First-principles data

DFT (PBEsol) gives Pb5STe4 (Immm, no. 71) a harmonic mean of the directional hole effective masses of 0.141 m_0.

r²SCAN+D3(BJ) predicts that D022 TaAl3 (I4/mmm) has a density of states within about 0.4 eV of the Fermi energy of 0.154 states/eV per atom.

WC predicts that intermetallic LaScPd2 (P4/mmm, no. 123) has a calculated energy gap of 0.0 eV.

r2SCAN meta-GGA predicts that Hf2Ti2N3 (hafnium titanium nitride) (C2/m, no. 12) has a separation of the closest pair of atoms of 2.068 Å.

r2SCAN meta-GGA gives Li replacing Ga (5-fold site) in intermetallic La2Au4ZnGa3 (P-4m2, no. 115) (1/12 substitution) (remark: doubtful) a substitution energy of 0.5 eV.

HISS+SOC predicts that the (010) surface of La2OS2 (Cmc2_1, no. 36) (7.6 Å thick layer) has an ionization energy of 5.6 eV.

HSE06 hybrid DFT predicts that the (10-10) surface of Sc2ZrN3 (P-3m1) (8.3 Å film) has a WF of 4.1 eV.

MS-PBEl gives Cs substituting for Ba (next to 12 Ag and 6 Au) in Ba2Au5Ag5 (Pmmm) (1 in 4) (remark: doubtful: it includes the strain energy of another functional's geometry) a substitution energy of 2.1 eV.

DFT (PBEsol) predicts that PbCdSn2TeSe3 (Pmmm, no. 47) has a calculated energy gap of 0.0 eV.

DFT (PBEsol) gives Ni2Cu (I41/amd) an E_f of 0.0 eV/atom.

AM05 predicts that RbLiTe (rubidium lithium telluride) (P4/nmm, no. 129) has a calculated largest energy gap near the Fermi level of 2.301 eV and a calculated HOMO-LUMO energy gap ΔE_HL of 2.301 eV.

r²SCAN+D3(BJ) predicts that a two-dimensional (2D) nanosheet of boron monoselenide (BSe) (R3m, no. 160) (4-layer) has a CBM effective mass of 0.31 m_0.

r²SCAN+SOC gives neutral Ag on the Te site (site 1 of 2) in La5AgTe8 (lanthanum silver telluride) (I-4, no. 82) (28-atom supercell, referenced to the pure elements) (remark: doubtful: it includes the strain energy of another functional's geometry) a defect formation energy of 2.8 eV.

AM05 gives the (11-20) surface of Ca2AsI (R-3m, no. 166) (4.3 Å thick layer) an electron affinity (EA) of 1.8 eV.

optB88-vdW predicts that intermetallic Mg2Au4AgAl (R-3m, no. 166) has a density of states within about 0.4 eV of the Fermi energy of 0.257 states/eV per atom.

r2SCAN meta-GGA predicts that the (10-11) surface of Co3Ge2 (cobalt germanide) (R-3m, no. 166) (12.5 Å thick layer) has a density of states within about 0.2 eV of the Fermi energy of 0.604 states/eV per atom, a spin polarization ratio near the Fermi energy of -24.88 % and a largest atomic spin magnetic moment of 1.888 μ_B.

PBEsol+SOC predicts that intermetallic MoCr3Rh4 (I4/mmm, no. 139) (remark: not the ground state) has a net magnetization of 0.1 Bohr magnetons per atom.

rev-vdW-DF2 gives β-dichromium nitride (P-31m, no. 162) a density of states within about 0.4 eV of the Fermi energy of 1.083 states/eV per atom.

r²SCAN+D3(BJ) predicts that a two-dimensional (2D) nanosheet of VSnS4 (vanadium tin sulfide) (P2/c, no. 13) (1L) has a largest atomic spin magnetic moment of 1.176 μ_B.

BEEF-vdW gives the (110) surface of FeCo4 (I4/m) (13.2 Å film) (remark: doubtful: it includes the strain energy of another functional's geometry) a surface energy of 2.5 J/m^2.

DFT (PBEsol) predicts that the (010) surface of V2Ti2O7 (vanadium titanium oxide) (P-1, no. 2) (15.0 Å thick layer) has an electron affinity (EA) of 5.1 eV.

HSE06 hybrid DFT predicts that the (101) surface of intermetallic V8Ru (I4/mmm, no. 139) (8.4 Å thick layer) has a density of states within about 0.2 eV of the Fermi energy of 0.818 states/eV per atom.

MS-PBEl predicts that O substituting for N in LaRh2B2N (I4/mmm) (1 in 5) (remark: doubtful: it includes the strain energy of another functional's geometry) has a substitution energy of -1.6 eV.

r2SCAN meta-GGA predicts that the (010) surface of Sr2GaSbP (P2_1/m, no. 11) (4.4 Å thick layer) has a surface energy of 0.7 J/m^2.

DFT (PBEsol) predicts that intermetallic MgLa2Pt2Al3 (Cm, no. 8) has a B_0 of 78 GPa.

DFT (PBEsol) predicts that neutral Y on the Pt site (4-fold site) in Y2FePt3Ge4 (yttrium iron platinum germanide) (P-4m2, no. 115) (periodic cell with 30 atoms) has a density of states within about 0.4 eV of the Fermi energy of 0.606 states/eV per atom, a spin polarization ratio near the Fermi energy of -20.95 % and a largest atomic spin magnetic moment of 1.647 μ_B.

r2SCAN meta-GGA predicts that the (100) surface of TaSiP (P4/nmm, no. 129) (10.2 Å thick layer) has a mean distance to the closest neighbouring atom of 2.503 Å, a film thickness measured between the outermost atomic centers of 8.710 Å and a separation of the closest pair of atoms of 2.428 Å.

SevenNet-0 (machine-learned potential) predicts that intermetallic Ir2Ni8Zn (C2/m, no. 12) has a lowest zone-center optical phonon frequency (negative if imaginary) of 94.25 1/cm.

DFT (PBEsol) predicts that the (0001) surface of La2Se3 (R-3c) (9.8 Å film) has a surface energy of 0.3 J/m^2.

r2SCAN meta-GGA predicts that perovskite YGaO3 (Pnma, no. 62) has a calculated smallest valence-to-conduction band gap at the same k-point of 4.806 eV.

r2SCAN meta-GGA predicts that neutral interstitial In in intermetallic Ca5In (P4/mmm, no. 123) (Ca-rich environment, 24 atoms per supercell) has a defect formation energy of 1.1 eV.

HSE06 hybrid DFT predicts that MgCdZn2Se4 (magnesium cadmium zinc selenide) (Cm, no. 8) has a calculated energy gap of 2.2 eV.